Computed values

gaseous MoO2(Me-amd), name: (N,N'-dimethylacetamidinato)dioxomolybdenum
functional: ωB97M-V without VV10//ωB97X-D3(BJ)
magnitude of the dipole moment: 7.72 D

single gas-phase pair of neutral F and La atoms, lowest electronic state found, positive when La carries the partial positive charge
functional: scalar-relativistic r2SCAN
dipole moment at a separation of 0.6 Å: 3.86 D
dipole moment at a separation of 0.7 Å: 4.57 D
dipole moment at a separation of 0.8 Å: 2.82 D
dipole moment at a separation of 0.9 Å: 1.25 D
dipole moment at a separation of 1 Å: -0.66 D
dipole moment at a separation of 1.1 Å: -1.76 D

gaseous NH2
functional: ωB97X-D3(BJ)
permanent electric dipole moment (μ): 1.95 D

gaseous Ni(CO)3(py), name: tricarbonyl(pyridine)nickel
functional: ωB97M-V without VV10//ωB97X-D3(BJ)
magnitude of the dipole moment: 5.94 D

gaseous TaCl4(OSiH3), name: tetrachloro(siloxo)tantalum
functional: ωB97M-V without VV10//ωB97X-D3(BJ)
magnitude of the dipole moment: 2.68 D

gaseous Zn(C2H5)(HCOO)
functional: ωB97X-D3(BJ)
permanent electric dipole moment (μ): 0.20 D

gaseous W(CO)5(py), py: pyridine
functional: PBE0-D3(BJ)
magnitude of the dipole moment: 7.98 D
HOMO energy, E_HOMO: -6.08 eV
computed frontier orbital energy gap: 3.92 eV
zero point energy: 349.5 kJ/mol
entropy at 298 K and standard pressure: 555 J/(mol K)
harmonic vibrational frequency of the most intense IR band: 2043 cm⁻¹

gaseous Ge(acnac)2, acnac: 4-methylamino-3-penten-2-onato
functional: PBE0-D3(BJ)
magnitude of the dipole moment: 1.69 D
HOMO energy, E_HOMO: -5.74 eV
computed frontier orbital energy gap: 5.01 eV
zero point energy: 803.6 kJ/mol
entropy at 298 K and standard pressure: 612 J/(mol K)
harmonic vibrational frequency of the most intense IR band: 1588 cm⁻¹